Computed values

| Formula | Case | Functional | Remark | Principal ¹³⁹La hyperfine value (smallest in size) [MHz] | Principal ¹³⁹La hyperfine value (middle in size) [MHz] | Principal ¹³⁹La hyperfine value (largest in size) [MHz] |
|---|---|---|---|---|---|---|
| hexagonal La$_2$O$_3$ | Ge–F defect pair ($\mathrm{Ge_{La}}$–$\mathrm{F_{O}}$), charge -1, spin 1/2, on the O site with 4 La at a mean 2.39 Å, about C1 symmetry, nucleus: La with 7 O at 2.34 to 3.10 Å, 3.72 Å from the atom with the most spin | HSE06 | this charge is never the stable one; the isotropic part lacks core polarization | 6.45 | 6.82 | 16.0 |